Computed values

Formula; Symmetry; Method; Remark; Mixing enthalpy with respect to P63/mmc BN and P63/mmc BP [meV atom⁻¹]
B6P5N; P-62m, #189; GFN1-xTB (tight binding); doubtful: the cell and its end members may not have kept one structure; 138.6
B3P2N; Cmcm; GFN1-xTB (tight binding); doubtful: the cell and its end members may not have kept one structure; 90.03